compound & space group & theory & remark & formation enthalpy [eV per atom] \\
\hline
PtCu3As2 (platinum copper arsenide) & #115 & DFT (LDA) & - & -0.03 \\
LuInO3 & R-3c & DFT-PBE & - & -2.37 \\
Pb4Sn3S5Se2 & #160 & PET-MAD-S 1.6 (machine-learned potential) & - & -0.58 \\
Hf3GeO8 & #47 & DFT-r2SCAN & doubtful: it includes the strain energy of another functional's geometry & -3.12 \\